DFT results

crystal; system; functional; remark; quadrupole coupling C_Q of ⁷¹Ga [MHz]
amorphous In-Ga oxide (In:Ga = 1:5); Ga atom (bonded to 5 O at 1.84 to 2.09 Å), defect-free, quenched sample 4; LAK on r2SCAN geometries; "such values missed their lab check; a learned potential made the glass"; 12.4
a-InGaZnO (In:Ga:Zn = 3:1:1); "Ga atom (bonded to 4 O; 3.27 Å from the defect) at interstitial H (charge -1; as H on metal; nearest metals In at 1.9 Å, In at 1.9 Å, Ga at 3.2 Å, Ga at 3.3 Å and Ga at 3.3 Å)"; HSE06 on r2SCAN geometries; "such values missed their lab check; a learned potential made the glass; usually not the lowest form at this charge; the sign means little, as η is near 1"; -23.0